First-principles data

When the (110) surface plane of thortveitite-type Sc₂Ge₂O₇ in #12 (t_film = 5.1 Å) is calculated with LDA (remark: doubtful: it includes the strain energy of another functional's geometry), the surface energy per unit area is 1.17 J m-2.

We ran PBEsol on tetragonal Ta₃Nb₃Co₄Cu₂ in #139 and found that its volume per atom is 13.9 Å3/atom.

We ran HSE06 on the (110) surface plane of monoclinic Y₂NiF₈ in #12 (t_film = 11.0 Å) and found that its valence band maximum below the vacuum level is 7.78 eV.

We ran r2SCAN+rVV10 on hexagonal YTlSeTe in #187 and found that its reciprocal of the direction-averaged inverse hole effective mass is 0.255 m_e.